DFT results

compound; space group; case; method; remark; result
nickel disilicide; Fm-3m; silver diffusion via vacancies, starting from Ag on Ni's site and a vacancy of Ni, whose lowest pair has Ag moved to Si's site; r²SCAN; "not checked against measurements; an upper bound; activation energies built on it missed their lab check"; "3D migration barrier 3.70 eV; highest saddle-point energy for solute jumps, relative to the most stable solute–vacancy pair 3.48 eV"
NbB2; P6/mmm; Zn migration by the vacancy mechanism, on Nb's site, paired with a vacancy of Nb; PBEsol on r²SCAN geometries; "not checked against measurements; an upper bound; activation energies built on it missed their lab check"; "barrier to migration parallel to the (001) plane 5.54 eV; highest saddle-point energy for solute jumps, relative to the most stable solute–vacancy pair 0.19 eV"
Nb2N; P-31m; Au migration by the interstitial mechanism; RPBE on r²SCAN geometries; "not checked against measurements; a lower, disordered structure isn't counted"; "barrier to migration parallel to the (001) plane 1.08 eV; upper bound on the migration barrier for three-dimensional diffusion 2.13 eV; highest saddle-point energy along the Au diffusion path relative to bulk Au 7.54 eV"
diffusion of the pair of substitutional O and a vacancy on N sites along the Σ11 (113)[1-10] symmetric tilt grain boundary in rock-salt TiN; -; -; GGA-PBEsol; not checked against measurements; "migration barrier along [1-10] 2.10 eV; migration barrier along [33-2] 2.77 eV; lowest-direction migration energy relative to bulk -1.26 eV; migration barrier in the easiest direction minus the bulk's, plus the segregation energy -2.23 eV"
RuTi; Pm-3m; yttrium diffusion via vacancies, on Ti's site, paired with a vacancy of Ti; r²SCAN; "not checked against measurements; an upper bound; activation energies built on it missed their lab check"; "3D migration barrier 2.66 eV; highest saddle-point energy for solute jumps, relative to the most stable solute–vacancy pair 1.70 eV"
Mo3Si; Pm-3n; Pt migration by the vacancy mechanism, on Mo's site, paired with a vacancy of Mo; optB86b-vdW on r²SCAN geometries; "not checked against measurements; an upper bound; activation energies built on it missed their lab check"; "migration energy along [010] 2.90 eV; upper bound on the migration barrier for three-dimensional diffusion 3.09 eV; highest saddle-point energy for solute jumps, relative to the most stable solute–vacancy pair 1.73 eV"
hafnium; P63/mmc; niobium diffusion via vacancies, on Hf's site, paired with a vacancy of Hf; PBEsol on r²SCAN geometries; not checked against measurements; "barrier to migration parallel to the (001) plane 0.74 eV; upper bound on the migration barrier for three-dimensional diffusion 0.81 eV; highest saddle-point energy for solute jumps, relative to the most stable solute–vacancy pair 0.74 eV; solute–vacancy binding energy (positive = attractive) 0.09 eV"
RhAl; Pm-3m; Os migration by the vacancy mechanism, starting from Os on Al's site and a vacancy of Al, whose lowest pair has Os moved to Rh's site; PBEsol on r²SCAN geometries; "not checked against measurements; an upper bound; activation energies built on it missed their lab check"; "3D migration barrier 2.53 eV; highest saddle-point energy for solute jumps, relative to the most stable solute–vacancy pair 2.14 eV"
diffusion of the pair of substitutional Mg and a vacancy on Ti sites in bulk C54 TiSi2; -; -; r²SCAN; not checked against measurements; migration activation energy 4.00 eV
Al3Sc; Pm-3m; Y migration by the vacancy mechanism, starting from Y on Al's site and a vacancy of Al, whose lowest pair has Y moved to Sc's site; PBEsol on r²SCAN geometries; "not checked against measurements; activation energies built on it missed their lab check"; "3D migration barrier 1.59 eV; highest saddle-point energy for solute jumps, relative to the most stable solute–vacancy pair 1.59 eV"
zirconium diboride; P6/mmm; iron hopping between interstitial positions; r²SCAN; not checked against measurements; "barrier to migration parallel to the (001) plane 1.46 eV; 3D migration barrier 1.72 eV; ΔE (true interstitial − most stable form, on a host atom's site) 0.74 eV; activation energy for migration as a true interstitial, with no stop on a host atom's site 0.72 eV"
Al; Fm-3m; Si migration by the vacancy mechanism, on Al's site, paired with a vacancy of Al; PBEsol on r²SCAN geometries; not checked against measurements; "3D migration barrier 0.59 eV; highest saddle-point energy for solute jumps, relative to the most stable solute–vacancy pair 0.59 eV; solute–vacancy binding energy (positive = attractive) 0.06 eV"
dimolybdenum carbide; Pbcn; tantalum diffusion via vacancies, on Mo's site, paired with a vacancy of Mo, axes a < c < b; PBEsol on r²SCAN geometries; "not checked against measurements; activation energies built on it missed their lab check"; "migration energy along [100] 2.76 eV; upper bound on the migration barrier for three-dimensional diffusion 2.88 eV; highest saddle-point energy for solute jumps, relative to the most stable solute–vacancy pair 2.48 eV"
diffusion of the pair of substitutional Si and a vacancy on Ni sites in bulk NiAl; -; -; RPBE; "the same calculation in r2SCAN missed its lab check; the defect's lowest form includes an antisite, and might come apart; a path might leave an antisite behind"; migration activation energy 2.11 eV
niobium trialuminide; I4/mmm; scandium diffusion via vacancies, on Al's site, paired with a vacancy of Al; PBEsol on r²SCAN geometries; "not checked against measurements; activation energies built on it missed their lab check"; "barrier to migration parallel to the (001) plane 1.20 eV; upper bound on the migration barrier for three-dimensional diffusion 1.70 eV; highest saddle-point energy for solute jumps, relative to the most stable solute–vacancy pair 0.28 eV"
θ-tantalum nitride; -; diffusion of the Zr_Ta-V_Ta complex, path: the lowest for long-range travel; r²SCAN; not checked against measurements; migration barrier E_m 4.12 eV